DFT results

r2SCAN+rVV10 run on InP, iridium dopant on an indium site finished: nearest-neighbour Ir–P distance, charge state +2 = 2.29 Å, off-center displacement of Ir (charge state +2) = 0.05 Å, nearest-neighbour Ir–P distance, charge state +1 = 2.30 Å, off-center displacement of Ir (charge state +1) = 0.03 Å, nearest-neighbour Ir–P distance, charge state 0 = 2.29 Å, off-center displacement of Ir (charge state 0) = 0.16 Å